Simulation summary

We ran PBEsol ΔSCF on r2SCAN+rVV10 geometries on an As atom (bonded to 3 Pd of the surface) of reacted AsH3 (split into As (on Pd) and 3 × H (on Pd)) on bare Pd(111) (coverage 0.95 per nm²) (remark: not checked against measurements; other products may be lower) and found that its XPS chemical shift of As 3d5/2 vs. As bonded to 3 H in AsH3(g) (adsorbate-free surface work function added) is -2.60 eV.